formula; symmetry; case; theory; average DOS within approximately ±0.2 eV of the Fermi level [states/eV per atom]
monoclinic ZrSnSe4; No. 10; two-dimensional crystal, 2 layers; r²SCAN+rVV10; 0.171